Calculated properties

Compound & Space group & System & Functional & Remark & Surface energy σ [J/m²] \\
\hline
CaSc2Te4 & P2/m & (001) surface & r2SCAN+rVV10 & - & 0.57 \\
tetragonal Hf2Pt3Cu & P4mm & (110) slab & DFT (r2SCAN) & - & 1.64 \\
tetragonal ordered Sr0.5Ca0.5O2 & P4/mmm & (111) slab & DFT (r2SCAN) & perhaps lowered by a distortion & 0.62 \\
Sc3Au4Zn2 & I4/mmm & (112) surface & DFT (r2SCAN) & - & 1.15 \\
orthorhombic F & Cmce & (021) slab & r2SCAN+rVV10 & - & 0.11 \\
monoclinic ScIrO4 & P2_1/c & (10-2) slab & DFT (r2SCAN) & - & 1.45 \\
monoclinic Ti3SnO8 & P2 & (11-1) slab & r2SCAN+U+rVV10 & - & 1.43 \\
monoclinic Mg2HgTe3 & Cc & (13-3) slab & DFT (r2SCAN) & - & 0.30 \\
cubic Fe2Cd & Fd-3m & (111) slab & DFT (r2SCAN) & - & 1.50 \\
YSb3S6 & P21/m & (100) surface & DFT (r2SCAN) & - & 0.15 \\
chalcopyrite ZnGeAs2 & I-42d & (101) surface & DFT (r2SCAN) & - & 0.75 \\
Ruddlesden-Popper Sr3Mn2O7 & - & (001) slab & DFT (r2SCAN) & - & 0.63 \\
tetragonal AgInI4 & I-4 & (112) slab & r2SCAN+rVV10 & - & 0.19 \\
tetragonal Ti5CuSb2 & I4/mcm & (101) slab & DFT (r2SCAN) & - & 1.53 \\
scheelite-type YVO4 & I4_1/a & (001) slab & DFT (r2SCAN) & - & 0.84 \\
half-Heusler ZrCoSb & F-43m & (100) slab, NM calculation & DFT (r2SCAN) & - & 2.02 \\
orthorhombic Y3Cu & Pnma & (101) slab & DFT (r2SCAN) & - & 1.16 \\
tetragonal MgAu2SnS4 & P-42m & (001) slab & DFT (r2SCAN) & perhaps lowered by a distortion & 0.16 \\
orthorhombic Ca2ZrO4 & Pbam & (130) slab & DFT (r2SCAN) & - & 1.26 \\
orthorhombic Fe2MnGa & Immm & (001) slab & DFT (r2SCAN) & - & 1.74 \\
cubic Ti6IrGa & Pm-3 & (201) slab & DFT (r2SCAN) & - & 2.14 \\
epsilon-FeSi & P2_13 & (221) slab & DFT (r2SCAN) & - & 2.26 \\
orthorhombic Mn3Ga2Al & Cmmm & (131) slab & DFT (r2SCAN) & - & 1.30 \\
Ca2CrNbO6 & P21/c & (10-1) surface & DFT (r2SCAN) & - & 1.52 \\